Calculated properties

We ran rev-vdW-DF2 on CHC adsorbed on Ir(111) and found that its smallest bond length between C of the adsorbate and Ir of the surface is 1.90 angstrom, its adsorbate C–C bond length is 1.35 angstrom and its d_C–H of the adsorbed species is 1.09 angstrom.